{"formula": "alpha-PbO2-type SnO2", "case": "point defect Mo_Sn, 1 in 8", "xc": "DFT-r2SCAN", "total spin moment per cell [Bohr magnetons]": 2, "largest local spin magnetic moment μ_spin [Bohr magnetons]": 1.229}
{"formula": "D03 Fe3Al", "case": "point defect Sb_Al, 1 in 8", "xc": "DFT-r2SCAN", "energy of substitution [eV]": 1.21}